{"formula": "La4RuBi2", "sg": "I4/mmm, No. 139", "xc": "r2SCAN+rVV10", "colour CIELAB (L*)": 72, "colour CIELAB (a*)": -2, "colour CIELAB (b*)": -3, "colour CIELAB (C*)": 4}
{"formula": "NbCo2Ir", "sg": "P4/mmm", "xc": "r²SCAN", "colour CIELAB (L*)": 85, "colour CIELAB (a*)": -1, "colour CIELAB (b*)": 0.00, "colour CIELAB (C*)": 1}
{"formula": "La2NiAu2", "sg": "C2/m, No. 12", "xc": "r²SCAN", "colour CIELAB (L*)": 78, "colour CIELAB (a*)": 2, "colour CIELAB (b*)": 2, "colour CIELAB (C*)": 2}
{"formula": "VZn3", "sg": "P4/mmm, No. 123", "xc": "r²SCAN", "colour CIELAB (L*)": 77, "colour CIELAB (a*)": -1, "colour CIELAB (b*)": 7, "colour CIELAB (C*)": 8}
{"formula": "Ca3Cu2Ga4", "sg": "C2/m, No. 12", "xc": "r²SCAN", "colour CIELAB (L*)": 85, "colour CIELAB (a*)": -3, "colour CIELAB (b*)": 10, "colour CIELAB (C*)": 10}
{"formula": "B33 HfPt", "sg": "Cmcm", "xc": "r²SCAN", "colour CIELAB (L*)": 76, "colour CIELAB (a*)": 2, "colour CIELAB (b*)": 5, "colour CIELAB (C*)": 6}
{"formula": "SrNbNiAs2", "sg": "I-4m2", "xc": "r²SCAN", "colour CIELAB (L*)": 72, "colour CIELAB (a*)": -4, "colour CIELAB (b*)": 6, "colour CIELAB (C*)": 7}
{"formula": "D022 hafnium trialuminide", "sg": "I4/mmm, No. 139", "xc": "r²SCAN", "colour CIELAB (L*)": 78, "colour CIELAB (a*)": -3, "colour CIELAB (b*)": -4, "colour CIELAB (C*)": 5}
{"formula": "CaCu3Si2", "sg": "C2/m, No. 12", "xc": "r²SCAN", "colour CIELAB (L*)": 76, "colour CIELAB (a*)": 7, "colour CIELAB (b*)": 11, "colour CIELAB (C*)": 13}
{"formula": "Bi2SbAs", "sg": "R-3m, No. 166", "xc": "r2SCAN+rVV10", "colour CIELAB (L*)": 98, "colour CIELAB (a*)": 0.00, "colour CIELAB (b*)": 0.00, "colour CIELAB (C*)": 0.00}
{"formula": "YMg2Sb2", "sg": "P-3m1, No. 164", "xc": "r2SCAN+rVV10", "colour CIELAB (L*)": 67, "colour CIELAB (a*)": -7, "colour CIELAB (b*)": 2, "colour CIELAB (C*)": 7}
{"formula": "NdCuAl3", "sg": "I4mm, No. 107", "xc": "r²SCAN", "colour CIELAB (L*)": 80, "colour CIELAB (a*)": 0.00, "colour CIELAB (b*)": 0.00, "colour CIELAB (C*)": 0.00}
{"formula": "VCuSi2", "sg": "P4/nmm", "xc": "r²SCAN", "colour CIELAB (L*)": 78, "colour CIELAB (a*)": 1, "colour CIELAB (b*)": 3, "colour CIELAB (C*)": 3}
{"formula": "Ti4TaIr5", "sg": "P4/mmm, No. 123", "xc": "r²SCAN", "colour CIELAB (L*)": 79, "colour CIELAB (a*)": -1, "colour CIELAB (b*)": -3, "colour CIELAB (C*)": 3}
{"formula": "Pt5Zn6", "sg": "Immm, No. 71", "xc": "r²SCAN", "colour CIELAB (L*)": 82, "colour CIELAB (a*)": 2, "colour CIELAB (b*)": 6, "colour CIELAB (C*)": 7}
{"formula": "Hf4SiC2S", "sg": "P-6m2, No. 187", "xc": "r²SCAN", "colour CIELAB (L*)": 77, "colour CIELAB (a*)": 2, "colour CIELAB (b*)": 7, "colour CIELAB (C*)": 7}
{"formula": "Ag3Zn2Ga4", "sg": "P3m1, No. 156", "xc": "r²SCAN", "colour CIELAB (L*)": 93, "colour CIELAB (a*)": 0.00, "colour CIELAB (b*)": 0.00, "colour CIELAB (C*)": 0.00}
{"formula": "Ba2AgGaN", "sg": "P21/m", "xc": "r2SCAN+rVV10", "colour CIELAB (L*)": 61, "colour CIELAB (a*)": 9, "colour CIELAB (b*)": -3, "colour CIELAB (C*)": 10}
{"formula": "Nb2AuAl3", "sg": "P63/mmc, No. 194", "xc": "r²SCAN", "colour CIELAB (L*)": 79, "colour CIELAB (a*)": -1, "colour CIELAB (b*)": 1, "colour CIELAB (C*)": 2}
{"formula": "PrTiGe", "sg": "P4/nmm, No. 129", "xc": "r²SCAN", "colour CIELAB (L*)": 74, "colour CIELAB (a*)": 0.00, "colour CIELAB (b*)": 1, "colour CIELAB (C*)": 1}
{"formula": "MgSc2Se3", "sg": "Immm, No. 71", "xc": "r²SCAN", "colour CIELAB (L*)": 41, "colour CIELAB (a*)": 42, "colour CIELAB (b*)": 1, "colour CIELAB (C*)": 42}
{"formula": "Zr5Ir6Zn", "sg": "Immm", "xc": "r²SCAN", "colour CIELAB (L*)": 78, "colour CIELAB (a*)": 1, "colour CIELAB (b*)": 5, "colour CIELAB (C*)": 6}
{"formula": "NiPd4Ag2", "sg": "Cmmm, No. 65", "xc": "r²SCAN", "colour CIELAB (L*)": 84, "colour CIELAB (a*)": 0.00, "colour CIELAB (b*)": 3, "colour CIELAB (C*)": 3}
{"formula": "Mg6AlBi", "sg": "Amm2", "xc": "r²SCAN", "colour CIELAB (L*)": 93, "colour CIELAB (a*)": 0.00, "colour CIELAB (b*)": 0.00, "colour CIELAB (C*)": 1}